Simulation summary

formula; system; method; remark; result
non-crystalline InGaZnO4 formed by cooling at 270 kelvin per picosecond; In atom (bonded to 5 O at 2.08 to 2.18 Å), pristine, quenched model 5; LAK on r²SCAN geometries; "such values missed their lab check, which had only other elements; a learned potential made the glass"; quadrupole coupling C_Q of ¹¹⁵In 218 MHz
In2O3 in the amorphous state; In atom (bonded to 6 O at 2.07 to 2.28 Å) (the higher in coupling of 2 such), pristine, quenched model 2; r²SCAN with semicore states; "such values missed their lab check, which had only other elements; a learned potential made the glass"; quadrupole coupling C_Q of ¹¹⁵In 185 MHz
non-crystalline In-Zn oxide of metal composition In:Zn = 5:1; In atom (bonded to 5 O at 2.07 to 2.27 Å) (the higher in coupling of 2 such), pristine, quenched model 2; r²SCAN; "such values missed their lab check, which had only other elements; a learned potential made the glass"; "quadrupole coupling C_Q of ¹¹⁵In 278 MHz; field-gradient asymmetry η 0.06"
amorphous multicomponent oxide with In, Ga and Zn cations in a mole ratio of 3:1:1; "In atom (bonded to 6 O; 3.33 Å from the defect) at an O vacancy holding one H (charge -1; as H on metal; the missing O was bonded to 3 In; nearest metals In at 1.8 Å, In at 1.9 Å, In at 2.1 Å, Ga at 3.5 Å and In at 3.7 Å)"; r²SCAN; "such values missed their lab check, which had only other elements; a learned potential made the glass; it may ionize in a larger cell; metals trap two of the electrons, and in HSE06 such forms are almost never as stable as charge +1"; "quadrupole coupling C_Q of ¹¹⁵In -319 MHz; field-gradient asymmetry η 0.46"
amorphous multicomponent oxide with In, Ga and Zn cations in a mole ratio of 5:1:6; "In atom (bonded to 6 O; to 5 O without the defect; 3.76 Å from the defect) at an O vacancy (charge 0; the missing O was bonded to 1 In, 1 Ga and 1 Zn; nearest metals Ga at 1.5 Å, Zn at 1.7 Å, In at 2.4 Å, Zn at 3.2 Å and In at 3.7 Å)"; LAK on r²SCAN geometries; "such values missed their lab check, which had only other elements; a learned potential made the glass"; quadrupole coupling C_Q of ¹¹⁵In 304 MHz
amorphous In-Ga-Zn oxide (In:Ga:Zn = 10:1:1); "In atom (bonded to 6 O; 3.40 Å from the defect) at interstitial H (charge -1; as H on metal; nearest metals In at 1.8 Å, In at 2.1 Å, In at 2.9 Å, In at 2.9 Å and In at 3.2 Å)"; LAK on r²SCAN geometries; "such values missed their lab check, which had only other elements; a learned potential made the glass; usually not the lowest form at this charge"; quadrupole coupling C_Q of ¹¹⁵In 159 MHz
amorphous In-Zn oxide (In:Zn = 1:1); "In atom (bonded to 5 O and 1 H; to 6 O without the defect; 2.01 Å from the defect) at an O vacancy holding two H (charge +2; as one H on metal and a hydroxyl; the missing O was bonded to 4 In; nearest metals In at 2.0 Å, In at 2.1 Å, In at 2.4 Å, In at 2.6 Å and In at 3.5 Å)"; LAK on r²SCAN geometries; "such values missed their lab check, which had only other elements; a learned potential made the glass; the sign means little, as η is near 1"; quadrupole coupling C_Q of ¹¹⁵In 94 MHz
amorphous In-Ga-Zn oxide (In:Ga:Zn = 4:1:1); "In atom (bonded to 5 O; to 6 O without the defect; 2.49 Å from the defect) at an O vacancy holding two H (charge 0; as two H on metals; the missing O was bonded to 2 In, 1 Ga and 1 Zn; nearest metals Ga at 2.0 Å, In at 2.4 Å, Zn at 2.4 Å, In at 2.5 Å and In at 3.2 Å)"; HSE06 on r²SCAN geometries; "such values missed their lab check, which had only other elements; a learned potential made the glass"; quadrupole coupling C_Q of ¹¹⁵In 267 MHz